First-principles data

A 2D slab of TiPtSe$_2$Te$_2$ (space group Cm, No. 8) (3 layers) was studied in r2SCAN+D3(BJ), where its cleavage energy equals 0.44 J/m².
ordered PtS$_{0.5}$Se$_{1.5}$ (space group Pm, No. 6) was studied in rev-vdW-DF2, where its lattice constant a equals 4.968 Å, its lattice constant b equals 3.733 Å, its lattice constant c equals 6.465 Å, its density equals 9.130 g/cm³, its mean distance to the nearest neighbour equals 2.478 Å and its β of the conventional cell equals 90.23 °.
Within GGA-PBE, a (100) slab of Ti$_2$Mo$_3$ (about 13 Å thick ({211} on the underlying cubic axes), with Nb for the outermost Ti) is found to have a work function of 3.17 eV.
Within HSE06, a (11$\bar{2}$0)-oriented surface of Zn$_3$GeO$_4$ (space group R3m, No. 160) (8.5 Å film) is found to have an electron affinity of 4.07 eV.
The (100) surface of HfO2 (space group P42/nmc) (3.6 Å film) was studied in GGA-PBE, where its ionization potential equals 6.16 eV.
Within PET-OMAD-S (machine-learned potential), a (0001)-oriented surface of Tl$_3$Pb (space group P6$_3$/mmc, No. 194) (5.6 Å film) is found to have a surface energy of 0.34 J/m².
The (110) surface of double perovskite LiBa2ReO6 (space group Fm-3m) (8.6 Å film) was studied in GGA-PBEsol, where its electron affinity equals 3.99 eV.
A (100)-oriented surface of ordered Zr$_{0.5}$Ti$_{0.5}$GeSi (space group C2, No. 5) (6.6 Å film) was studied in r²SCAN, where its density of states within about 0.2 eV of the Fermi level equals 0.512 states/eV per atom.
Within GGA-PBE, ordered Cd$_{0.75}$Hg$_{0.25}$Se (space group Pm, No. 6) is found to have a mean distance from Se to its 4 nearest neighbours of 2.688 Å.
The (001) surface of SrCuO2 (space group Cmcm) (6.0 Å film) was studied in optB86b-vdW (remark: doubtful: it includes the strain energy of another functional's geometry), where its surface energy equals 1.15 J/m².
The (001) surface of NiO (space group Fm-3m) (8.2 Å film) was studied in PET-OMAD-S (machine-learned potential), where its surface energy equals 0.37 J/m².
In$_3$GaAl$_2$As$_2$Sb$_4$ (space group C2, No. 5) was studied in MACE-MPA-0 (machine-learned potential), where its bulk modulus equals 50 GPa.